Computed values

Task: estimate the DFT (r2SCAN) result for intermetallic AgAl3 (C2/c, monoclinic) (in the CuAl3 lattice).
Answer: intrinsic resistivity at 300 K 5.6 micro-ohm cm